DFT results

| crystal | space group | method | result |
|---|---|---|---|
| InZr4Te8 | R-3m | r2SCAN+rVV10 | B0 24 GPa |
| B3C4La4 | P2/m, #10 | r2SCAN | reflectivity (450 nm) 27 %; reflectivity (550 nm) 29 %; reflectivity (633 nm) 30 %; reflectivity (650 nm) 29 % |
| Tl3InPu2Te6 | C2/m | r2SCAN+rVV10 | calculated band gap Eg 0.20 eV |
| Br6Na2TlV | P1, #1 | r2SCAN+U+rVV10 | electron DOS effective mass 2.7 m₀; effective density of states in the conduction band at room temperature 1.1e+20 per cm³; splitting between the lowest CB and the next like-spin CB 1.15 eV; ΔE from CBM to opposite-spin CBM 1.24 eV; mh* 3.7 m₀; density-of-states mass md* for holes 5.1 m₀ |